| crystal | space group | case | method | remark | result |
|---|---|---|---|---|---|
| VCrCl4I2 | C2/m | - | optPBE-vdW | not the ground state; doubtful: the cell and its end members may not have kept one structure | formation energy referenced to the Cmcm phases of VCl$_2$I and CrCl$_2$I 17.32 meV/atom |
| (110) MgPtPdGe surface | F$\bar{4}$3m | 6.6 Å thick film | r2SCAN meta-GGA | - | ⟨d$_{NN}$⟩ 2.626 Å; slab thickness between the outermost nuclei 4.870 Å; minimum distance between any two atoms 2.552 Å |
| SrZnF$_5$ | C2/c | sodium dopant on a strontium site (NaSr), 1 of 4 replaced | r2SCAN+D4+SOC | doubtful: it includes the strain energy of another functional's geometry | substitution energy 7.3 eV |
| Ti$_2$Co | Fd$\bar{3}$m | magnesium dopant on a titanium site (MgTi) (6-fold site), 1 of 16 replaced | vdW-DF2 | - | electronic density of states near the Fermi level (within about 0.4 eV) 1.290 states/eV per atom |
| Sc$_4$Hf$_3$ZrN$_8$ | R$\bar{3}$m | carbon dopant on a nitrogen site (CN) (next to 2 Hf, 3 Sc and 1 Zr), 1 of 16 replaced | DFT (PBEsol) | - | electronic density of states near the Fermi level (within about 0.4 eV) 0.210 states/eV per atom |
| ordered ZnS$_{0.5}$Te$_{0.5}$ | I$\bar{4}$2d | - | DFT (PBEsol) | - | B$_0$ 63 GPa |
| laitakarite (Bi$_4$Se$_3$) | - | - | SCAN0 | doubtful | calculated width of the largest electronic gap close to E$_F$ 0.673 eV; calculated energy separation between the highest filled and lowest empty states 0.673 eV |
| InGaAl₆N₈ | No. 156 | Si substituting for Al (site 5 of 6), with 4.17% silicon | r2SCAN meta-GGA | - | lattice parameter along the a axis 3.161 Å; unit-cell edge length c 20.59 Å; average distance from the dopant site to its 4 nearest neighbors 1.800 Å; relative change in mean atomic volume 0.038 % |
| CuInTe2 | Pmn21 | (100) surface, 11.0 Å film | r2SCAN meta-GGA | - | CBM depth below vacuum 4.0 eV |
| W$_3$FeB$_3$ | Cmcm | - | HISS | - | electronic density of states near the Fermi level (within about 0.4 eV) 0.349 states/eV per atom |
| (110) SnHg$_3$Se$_4$ surface | Pmn2$_1$ | 11.4 Å thick film | SCAN+rVV10 | - | calculated lowest direct bandgap 1.050 eV |
| Mg$_2$NbRh$_4$In | P4/mmm | - | HSE06 hybrid DFT | - | electronic density of states near the Fermi level (within about 0.4 eV) 0.224 states/eV per atom |